First-principles data

1. ordered Ge0.25Si0.75 in P2/m, -1% (010) biaxial strain: GFN1-xTB (tight binding) atomic volume 22 Å³ per atom
2. antiperovskite SnSr3O: HSE06 atomic volume 27 Å³ per atom